Simulation summary

Task: estimate the r²SCAN result for uranium platinum antimonide (U$_{3}$Pt$_{3}$Sb$_{4}$) [I$\bar{4}$3d, #220].
Answer: Pt local moment 0.00 Bohr magnetons

Task: estimate the r²SCAN result for InMnLi2S4 [P2/m, #10].
Answer: Mn local moment 3.87 Bohr magnetons

Q: What does r2SCAN+U give for Cs2UCl4F2 [P-1]?
A: The U local moment is 1.60 Bohr magnetons and the F local moment is -0.03 Bohr magnetons.

Task: estimate the r2SCAN+U result for CeCu3Mn4O12 [Im-3].
Answer: Ce local moment 0.09 Bohr magnetons, Cu local moment -0.62 Bohr magnetons, Mn local moment 3.09 Bohr magnetons and O local moment -0.11 Bohr magnetons

Task: estimate the r2SCAN+U result for CrO$_{10}$Si$_{4}$ [P$\bar{1}$, #2].
Answer: Cr local moment 1.57 Bohr magnetons

Task: estimate the r²SCAN result for the Sc-Cu-Ga compound Sc$_{2}$Cu$_{2}$Ga [Immm, #71].
Answer: Sc local moment 0.16 Bohr magnetons

Q: What does r2SCAN+U give for thallium iron technetium oxide (TlFeTc$_{2}$O$_{8}$) [P$\bar{1}$, #2]?
A: The Fe local moment is 3.45 Bohr magnetons and the Tc local moment is -0.20 Bohr magnetons.

Task: estimate the r²SCAN result for FeCo8 [I4/mmm].
Answer: Fe local moment 2.95 Bohr magnetons